Within RPBE on r²SCAN geometries, Be on Si's site in TiSi2 (Fddd) (remark: not checked against measurements) is found to have a solution energy of Be relative to bulk Be and bulk Si of 1.03 eV.
CO decomposition (CO* → C* + O*) on Co/Si-terminated CoSi(100) predosed with 3.4 CO per nm² (1.17 nm² cell) was studied in harmonic transition-state theory on rev-vdW-DF2 (remark: this method missed its lab check on clean surfaces' barriers), where its log10 kf(200 °C) in s⁻¹ equals -15.9, its log10 kf(300 °C) in s⁻¹ equals -11.0, its log10 kf(400 °C) in s⁻¹ equals -7.6 and its log10 of the reactive sticking probability at 300 °C, assuming no blocking by the layer equals -8.9.
An ordered monolayer of the carboxylic acid C7HF5O2 (R-COOH → RCOO* + H*, R = pentafluorophenyl, H* on a surface anion) on adsorbate-free monoclinic HfO₂(001) surface (3.79 molecules per nm², 2 per cell) was studied in optB88-vdW on rev-vdW-DF2 geometries (remark: this kind of calculation missed its lab check; such changes were mostly too negative; the surface may rebuild to a lower form; includes a rearrangement of the surface), where its ΔWF upon coating (vacuum-level offset, band bending not included) equals -0.84 eV.
the intermediate in the aqueous oxidation of the Si-Si bond of SiF-Si at a corner of a ten-atom cage cut from silicon and capped with H, as on a (111) face (a cluster model of silicon) by H2O2 with HCl (3 further explicit waters, etchant at 1 mol/L, its parts already together, multistep oxidation; at this point: adduct) was studied in ωB97M-V/SMD//B3LYP-D4, where its Wiberg bond index (WBI) for the Si-Si bond to the departing group equals 0.90, its central Si atomic charge (IAO) equals 0.78 e, its IAO atomic charge on the departing Si atom equals 0.16 e and its Wiberg bond index (WBI) for the new Si-O bond equals 0.37.